With SevenNet-l3i5 (machine-learned potential), we obtain for ScGaSi$_{2}$O$_{7}$ (space group C2, No. 5) a G$_{VRH}$ of 67.94 GPa, a Young's modulus E in the Hill approximation of 178.1 GPa, a Hill-averaged Poisson ratio of 0.311, a polycrystalline P-wave velocity of 8.049 km s⁻¹, a polycrystalline transverse sound velocity of 4.216 km s⁻¹ and a Θ$_{D}$ (elastic) of 628.1 K.

Calculations on In$_{5}$GaAs$_{6}$ (space group Cm, No. 8) with r2SCAN yield a lattice parameter a of 22.18 Å, a b-axis length of 4.271 Å, a c lattice constant of 7.395 Å, a crystallographic density D$_{x}$ of 5.498 g/cm3, an average nearest-neighbor distance of 2.580 Å and a lattice parameter β (conventional cell) of 109.5 deg.

With MACE-MPA-0 (machine-learned potential), we obtain for Cu$_{5}$CdO$_{6}$ (space group Cm, No. 8) a formation enthalpy of -0.65 eV per atom.

With PBE, we obtain for NiMn (space group P4/mmm, No. 123) (on the lattice of PtMn) (remark: doubtful: the run may have ended in a false, metastable or unconverged electronic or spin state) a density of states N(E) averaged over approximately E$_{F}$ ± 0.4 eV of 0.793 states/eV per atom and a largest local magnetic moment (spin contribution) of 4.234 μ_B.

With PET-OMAD-S (machine-learned potential), we obtain for CdHgSSe (space group P3m1) (-2% biaxial strain in the (0001) plane) an atomic volume of 26.1 Å3/atom.

With PBEsol, we obtain for Cd3HgSTe3 (space group Pm) a lowest zone-center optical phonon frequency (negative if imaginary) of 23.64 cm⁻¹.

With SevenNet-0 (machine-learned potential), we obtain for ScHfC$_{2}$ (space group R-3m, No. 166) a C$_{44}$ of 135.8 GPa, a Hill-averaged Poisson ratio of 0.258, a polycrystalline P-wave velocity of 6.912 km s⁻¹, a polycrystalline transverse sound velocity of 3.947 km s⁻¹ and a Θ$_{D}$ (elastic) of 557.7 K.

Calculations on calcium ruthenium trioxide (space group I4/mcm, No. 140) with PBE (remark: doubtful) yield a lowest zone-center optical phonon frequency (negative if imaginary) of -83.58 cm⁻¹.